Computed values

Task: estimate the GGA-PBEsol result for cubic Mg3CTe in Pm-3m, No. 221 ((001) biaxial strain, ε = +1.6%) (remark: without LO-TO splitting).
Answer: top zone-centre optical mode 551 cm-1

Q: What does GGA-PBE give for an atomically thin sheet of HfTaS2Se2?
A: The mean nearest-neighbor separation is 2.540 angstrom, the thickness between the outermost atoms is 3.322 angstrom, the unit-cell edge length a is 3.553 angstrom, the b-axis length is 6.174 angstrom and the average distance from the Ta site to its 6 nearest neighbors is 2.578 angstrom.

Q: What does r2SCAN meta-GGA give for orthorhombic VWN2 in Pmm2, No. 25 (uniaxial strain ∥ [001]: -1.6%)?
A: The d_max from V to its first coordination shell is 2.116 angstrom and the average transverse strain is 0.317 %.

Q: What does HSE06@PBE give for In2Ag4Cl5Br in P3m1?
A: The theoretical minimum direct energy gap is 2.919 eV.

Task: estimate the PET-MAD-S 1.6 (machine-learned potential) result for orthorhombic ordered In0.6Al0.4P0.6As0.4 in Imm2, No. 44.
Answer: average volume per atom 24.5 A^3/atom

Q: What does r2SCAN meta-GGA give for orthorhombic tridymite (SiO2) in C2221 (-1% uniaxial strain along [100])?
A: The average electron effective mass is 0.55 m_e.
As measured, SiO2 (amorphous) has an electron mass of 0.5 m_e (film, tunnelling effective mass, thermally grown thin oxide, Fowler-Nordheim tunnelling).

Task: estimate the GGA-PBE result for rhombohedral CrFe3O6 in R3, No. 146.
Answer: crystallographic density Dx 5.216 g cm⁻³, mean nearest-neighbor separation 1.942 angstrom, unit-cell edge length a 5.003 angstrom, unit cell dimension c 13.90 angstrom and average distance from the Cr site to its 6 nearest neighbors 1.987 angstrom

Q: What does mBJ give for rhombohedral RbZn2BO3F2 in R32, No. 155?
A: The theoretical Eg is 6.41 eV.

Task: estimate the r2SCAN meta-GGA result for monoclinic AuCu3Sn4 in C2/m, No. 12.
Answer: density of electronic states g(E) within roughly 0.2 eV on either side of the Fermi level 0.305 states/eV per atom

Q: What does GGA-PBEsol give for CuAu-ordered GaAs0.5P0.5 ((001) biaxial strain, ε = +1%)?
A: The average volume per atom is 22.0 A^3/atom.

Q: What does GGA-PBEsol give for tetragonal RuCu in P4/mmm, No. 123?
A: The lowest zone-centre optic mode frequency (negative when imaginary) is 164.1 cm-1.

Q: What does PW91 give for an atomically thin sheet of ordered Cd0.5Zn0.5F2 (uniaxial ε = +1.2% along the shortest lattice translation)?
A: The average electron effective mass is 0.56 m_e.

Task: estimate the PET-MAD-S 1.6 (machine-learned potential) result for tetragonal ordered CsBr0.5Cl0.5 in P4/mmm, No. 123.
Answer: average volume per atom 37.9 A^3/atom

Task: estimate the GGA-PBE result for tetragonal MnCoAs in P4/nmm, No. 129 (remark: doubtful: it includes the strain energy of another functional's geometry).
Answer: heat of formation -0.16 eV per atom

Task: estimate the PET-OMat-S (machine-learned potential) result for trigonal FeIr3Ni2 in P3m1, No. 156.
Answer: bulk elastic modulus 270 GPa

Task: estimate the DFT-LDA result for orthorhombic FeCoB2 in Pmc21, No. 26.
Answer: heat of formation -0.52 eV per atom